According to DFT (r2SCAN), triclinic lead yttrium oxide (PbY6O12) (P-1) has a formation energy relative to the convex hull of 60 meV/atom, an atomisation energy per atom of 6.40 eV per atom, a volumetric mass density of 5.83 g/cc and a DFT+SOC formation energy of -3.148 eV per atom.
According to DFT (r2SCAN), YMgAu4Al2 (R-3m) has a wavelength of the dip in reflectivity of 440 nm and a R at the reflectance dip of 54 %.